[DFT-r2SCAN] ZrO2 (polar orthorhombic, No. 29) doped with Gd and Nb on 3.12% and 3.12% of the cation sites respectively, no applied stress, one SQS realization with cell contents Zr30GdNbO64: mean static permittivity (at fixed strain) = 26.6, static permittivity along the long axis a (at fixed strain) = 22.3, static permittivity along b (at fixed strain) = 28.8, static permittivity along the polar axis c (at fixed strain) = 28.6
[r2SCAN+rVV10 with PBEsol's Born charges and ε∞] rutile TiO2 codoped with 1 Gd_Ti and 1 F_O per 8 f.u., configuration: lowest energy found, geometry: stress-free, space group: P1, axes: ideal rutile with a ≤ b, single domain, 0 K, fixed strain (remark: this method missed its lab check; the cell is polar, so this may be a frozen ferroelectric's response; undoped rutile TiO2 comes out much too soft): mean static permittivity = 63.0, static permittivity along a = 55.9, static permittivity along b = 67.9, static permittivity along c = 65.2
[DFT-r2SCAN] ZrO2 (polar orthorhombic, No. 29) doped with La and Nb on 6.25% and 6.25% of the cation sites respectively, (001)-oriented film at 0% biaxial strain, single Zr28La2Nb2O64 special quasirandom structure (remark: not checked against measurements): mean static permittivity (at fixed strain) = 29.0, static permittivity normal to the film (at fixed strain) = 31.9, mean optical permittivity = 5.09, static permittivity along the long axis a (at fixed strain) = 23.5, static permittivity along b (at fixed strain) = 31.5, static permittivity along the polar axis c (at fixed strain) = 31.9
[DFT (LDA)] Pca2₁ Hf0.5Zr0.5O2 with 6.25% Mg on cation sites, compensated by vacancies on 3.12% of O sites, (001)-oriented film at +2% biaxial strain, single Hf15Zr15Mg2O62 special quasirandom structure (remark: not checked against measurements): mean static permittivity (at fixed strain) = 24.6, static permittivity normal to the film (at fixed strain) = 25.9, mean optical permittivity = 5.16, static permittivity along the long axis a (at fixed strain) = 21.1, static permittivity along b (at fixed strain) = 26.7, static permittivity along the polar axis c (at fixed strain) = 25.9
[DFT-r2SCAN] O-deficient, N-doped tetragonal HfO2 (P42/nmc) with 3.12% N on anion sites and 1.56% compensating vacancies on O sites, constrained to polar-phase (111) (ε_biaxial = +2%), own most stable orientation, Hf32O61N2 per cell (remark: the same calculation in r2SCAN+rVV10 missed its lab check; the tetragonal cell is distorted, and is tetragonal only on average): mean static permittivity (at fixed strain) = 27.7, static permittivity normal to the film (at fixed strain, with its fourfold axis at about 55° to the film's normal) = 25.5, lowest principal static permittivity (at fixed strain) = 20.4, middle principal static permittivity (at fixed strain) = 30.1, highest principal static permittivity (at fixed strain) = 32.5
[DFT-PBEsol] Ge-doped monoclinic ZrO2 (space group P21/c), 12.5% of cation sites, with the dopants filling adjacent cation planes one after another normal to the b axis of the polar phase, fully relaxed Zr28Ge4O64 supercell: mean static permittivity (at fixed strain) = 19.8, lowest principal static permittivity (at fixed strain) = 17.2, middle principal static permittivity (at fixed strain) = 20.4, highest principal static permittivity (at fixed strain) = 21.9
[DFT-PBEsol] P21/c monoclinic phase of Hf0.5Zr0.5O2 with Ti dopants occupying 6.25% of cation sites, 0% biaxial strain relative to the polar phase's (001) plane, lowest-energy orientation for this phase, one Hf15Zr15Ti2O64 SQS cell (remark: not checked against measurements): mean static permittivity (at fixed strain) = 20.7, static permittivity normal to the film (at fixed strain, with its long axis along the film's normal and its twofold axis in the film's plane) = 16.9, mean optical permittivity = 5.29, lowest principal static permittivity (at fixed strain) = 16.4, middle principal static permittivity (at fixed strain) = 22.3, highest principal static permittivity (at fixed strain) = 23.3
[DFT-r2SCAN] polar orthorhombic (Pca21) HfO2 with Er on 12.5% of the cation sites and compensating vacancies on 3.12% of the O sites, stress-free, one quasi-random Hf28Er4O62 cell: mean static permittivity (at fixed strain) = 22.1, static permittivity along the long axis a (at fixed strain) = 19.3, static permittivity along b (at fixed strain) = 22.7, static permittivity along the polar axis c (at fixed strain) = 24.4